DFT results

| crystal | method | screening parameter μ [Å⁻¹] |
|---|---|---|
| tetragonal diarsenic pentoxide | a fit to the RPA's screening (on r2SCAN's bands) | 1.38 |